Calculated properties

formula	space group	case	method	remark	result
ZnSiAsBi	R3m, #160	(11-20) face, 4.2 Å film	PET-OMAD-S (machine-learned potential)	-	surface energy 0.5 J m-2
B1 zirconium(III) nitride	-	-	PBE	-	density of states within about 0.4 eV of the Fermi energy 0.336 states/eV per atom
TiNiGe2	Pmn21	(100) surface, 3.9 Å film	PBEsol	-	WF 4.5 eV
Ge3Si3N8	Imm2	Ga substituting for Ge (6-fold site), 1 in 6	vdW-DF-cx	doubtful	total magnetic moment per cell 0.077 Bohr magnetons; largest atomic spin magnetic moment 0.011 Bohr magnetons